First-principles data

We ran r2SCAN ΔSCF on r2SCAN+rVV10 geometries on a surface Hf atom (bonded to 5 O, and to O of the adsorbate; 0.8 Å below the adsorbate-free surface's top heavy atom) beside intact adsorbed H2O on clean (001) face of HfO2 in the monoclinic phase (at a coverage of 0.95/nm²) (remark: its lab check passed, but had no case like this; the surface is metastable, as it has a lower form; at best metastable, as a reacted form is lower; less sure for a transition metal in a compound) and found that its hafnium 4f7/2 core-electron binding energy shift (ΔCEBE) from the same level in the substrate is 0.14 eV, its ΔBE_initial(Hf 4f7/2) vs. substrate peak is -0.06 eV and its Hf 4f7/2 core-level shift from the substrate line (final-state part only) is 0.20 eV.